Computed values

1. reaction Zr(CH3CH(CH2)CH3)I3* → Zr(CH3C(CH2)CH3)I3* + H* on Al-terminated D023-ZrAl3(110): r2SCAN+rVV10//rev-vdW-DF2 (remark: this method puts whole depositions too far uphill) ΔE_rxn (species adsorbed separately) 0.04 eV
2. short-circuited Mo(110)/Hf0.5Zr0.5O2(001)/Mo(110) capacitor with a polar Pca2_1 film, 8 cation planes thick, ordered alloy, bcc Mo strained to fit the film, abrupt single-domain model, polarization counted from cubic fluorite, polarized from bottom to top, with one O vacancy between cation planes 7 and 8 from the bottom, on a site that is threefold in the bulk, one per 79 Å², neutral cell, planes counted from the interface that the polarization points away from: r2SCAN+rVV10 (remark: not checked against measurements) Fermi-level-referenced band shift from the defect at cation plane 7 -0.10 eV, Fermi-level-referenced band shift from the defect at cation plane 8 0.06 eV
3. initially uncovered monoclinic-phase HfO2 (-111) facet following adsorption of 10.7 HBr per square nanometre, reaction HBr(g) → HBr(surface, split or whole), in-plane supercell area: 1.31 nm2: HSE06//r2SCAN+rVV10 (remark: not checked against measurements; a rebuilt layer, which a real surface needn't reach) mean energy of reaction for raising the coverage from 6.9 per nm² to this value -0.07 eV
4. alpha-Al2O3, Co_i, charge +2, spin 3/2, about Ci symmetry, nucleus: O with 4 Al at 1.90 to 2.09 Å and 1 Co at 1.98 Å, 1.98 Å from the atom with the most spin, mean of 2 alike: HSE06 PAW-sphere p spin population of the atom 0.052 electrons